InAl2NAs2 (space group Cm) / HSE06 (remark: doubtful: it includes the strain energy of another functional's geometry) / energy of formation -0.47 eV/atom
Li5CuO4 (space group P-1) / r²SCAN+D3(BJ) / energy of formation -1.73 eV/atom